compound; system; method; remark; result
CHOH adsorbed on Ru(101̄5) with a precoverage of 8.9 CO nm⁻²; periodic surface cell of 1.35 square nanometres; rev-vdW-DF2; the search may have missed a lower arrangement of the layer; "adsorbate net charge from Bader charge analysis -0.18 e; ΔΦ_ads -0.29 eV; upper end of the adsorbate's harmonic vibrational spectrum 3285 1/cm"
CH₂CHCCCHCHC on Ir(100); -; rev-vdW-DF2; -; "adsorbate net charge from Bader charge analysis -0.75 e; adsorption-induced work function shift Δφ for a surface area of 1.19 nm² per adsorbate -0.95 eV; upper end of the adsorbate's harmonic vibrational spectrum 3083 1/cm"
Al(CH₃)₃ adsorbed on Rh(111) precovered with 2.5 Me-amd per nm²; 1.57 nm² cell, Me-amd: N,N'-dimethylacetamidinate; rev-vdW-DF2; an adsorbed state may be short-lived; "adsorbate net charge from Bader charge analysis 0.64 e; ΔΦ_ads 0.09 eV; upper end of the adsorbate's harmonic vibrational spectrum 3013 1/cm"
SiFI₂ adsorbed on the NiSi (010) facet terminated by nickel and silicon (b axis shortest, c axis longest); -; rev-vdW-DF2; -; "adsorbate net charge from Bader charge analysis -0.20 e; adsorption-induced work function shift Δφ for a surface area of 1.16 nm² per adsorbate -0.13 eV; upper end of the adsorbate's harmonic vibrational spectrum 824 1/cm"
CH₃CHI adsorbed on Mo(110) with a precoverage of 10.7 CO nm⁻²; periodic surface cell of 1.12 square nanometres; rev-vdW-DF2; "the layer rearranges into a higher form than its reference, and a lower one may exist; an adsorbed state may be short-lived"; "adsorbate net charge from Bader charge analysis -0.07 e; ΔΦ_ads -0.57 eV; upper end of the adsorbate's harmonic vibrational spectrum 3114 1/cm"
CH₂CHCH adsorbed on silicon-terminated NiSi₂(111) after deposition of 15.6 at./nm² of silicon; periodic surface cell of 1.15 square nanometres; rev-vdW-DF2; "the surface itself rearranges; the layer rearranges into a lower form than its reference"; "adsorbate net charge from Bader charge analysis -1.26 e; ΔΦ_ads -0.56 eV; upper end of the adsorbate's harmonic vibrational spectrum 3043 1/cm"
NH₂ adsorbate on Si-terminated NbSi₂(101̄2) bearing 5.9 N atoms nm⁻²; periodic surface cell of 1.53 square nanometres; rev-vdW-DF2; "the surface itself rearranges; the layer has a lower arrangement that the search missed"; "adsorbate net charge from Bader charge analysis -0.69 e; ΔΦ_ads -0.33 eV; upper end of the adsorbate's harmonic vibrational spectrum 3462 1/cm"
hexafluoroacetylacetone (enol) adsorbed on bare bixbyite In2O3(111); molecular adsorbate, areal density 0.56 nm⁻²; r²SCAN+rVV10; -; "Q_Bader(adsorbate), net -0.27 e; change in vacuum level on adsorption 0.35 eV"